First-principles data

dissociative electron attachment to gas-phase Cr(C6H6)(CO)3 producing Cr(C6H6)(CO)2⁻ and CO
functional: PBE0-D3(BJ)//ωB97X-D3(BJ)
remark: not checked against measurements; the double hybrid and the other functionals disagree
minimum energy thermochemically required for the reaction at 0 K: 1.03 eV

gas-phase ion-pair formation e⁻ + MoO(NMe2) → MoO⁻ + NMe2⁺ (rearranged) + e⁻
functional: ωB97M-V//ωB97X-D3(BJ)
remark: not checked against measurements; a ground state's spin is unsure
minimum energy thermochemically required for the reaction at 0 K: 8.14 eV

gas-phase dissociative electron attachment e⁻ + Se(NH2)(NHtBu) → Se(NH2)⁻ + NHtBu
functional: CCSD(T)//ωB97X-D3(BJ)
remark: not checked against measurements
minimum energy thermochemically required for the reaction at 0 K: 0.83 eV

the gas-phase ion-pair formation e⁻ + NbCl5(NHMe2) → NbCl4(NHMe2)⁺ + Cl⁻ + e⁻
functional: ωB97M-V//ωB97X-D3(BJ)
remark: not checked against measurements
minimum energy thermochemically required for the reaction at 0 K: 6.55 eV

gas-phase dissociative ionization e⁻ + LaCl2(OSiMe3) → LaCl(OSiMe3) + Cl⁺ + 2 e⁻
functional: r2SCAN-D4//ωB97X-D3(BJ)
remark: not checked against measurements
minimum energy thermochemically required for the reaction at 0 K: 18.26 eV

gas-phase dissociative ionization e⁻ + SbCl3(SMe2) → SbCl2(SMe2)⁺ + Cl + 2 e⁻
functional: CCSD(T)//ωB97X-D3(BJ)
remark: not checked against measurements
minimum energy thermochemically required for the reaction at 0 K: 9.74 eV

dissociative ionization of the gas-phase pyridine adduct TiCl4·py by electron impact into TiCl3·py⁺, neutral Cl and 2 electrons, py: pyridine
functional: ωB97M-V//ωB97X-D3(BJ)
remark: not checked against measurements
minimum energy thermochemically required for the reaction at 0 K: 9.94 eV

the gas-phase dissociative ionization e⁻ + BMe2(SiMe3) → BMe2 + SiMe3⁺ + 2 e⁻
functional: PBE0-D3(BJ)//ωB97X-D3(BJ)
remark: not checked against measurements
minimum energy thermochemically required for the reaction at 0 K: 9.71 eV

gas-phase dissociative ionization e⁻ + Sc(OEt)3 → Sc(OEt)2⁺ + OEt + 2 e⁻
functional: r2SCAN-D4//ωB97X-D3(BJ)
remark: not checked against measurements; a structure keeps a stray imaginary mode
minimum energy thermochemically required for the reaction at 0 K: 10.15 eV

gas-phase dissociative ionization e⁻ + SiBr(NMe2)2 → Si(NMe2)2 + Br⁺ + 2 e⁻
functional: CCSD(T)//ωB97X-D3(BJ)
remark: not checked against measurements
minimum energy thermochemically required for the reaction at 0 K: 13.82 eV

gas-phase ion-pair formation e⁻ + PdF(hfac) → Pd(hfac)⁺ + F⁻ + e⁻, hfac: hexafluoroacetylacetonato
functional: PBE0-D3(BJ)//ωB97X-D3(BJ)
remark: not checked against measurements
minimum energy thermochemically required for the reaction at 0 K: 8.60 eV

gas-phase dissociative electron attachment e⁻ + CoCp(PF3) → CoCp + PF3⁻
functional: PBE0-D3(BJ)//ωB97X-D3(BJ)
remark: not checked against measurements
minimum energy thermochemically required for the reaction at 0 K: 2.10 eV